Calculated properties

Compound & Space group & Method & High-frequency dielectric constant \\
\hline
HgCN2 & P21/c & DFT-r2SCAN & 4.45 \\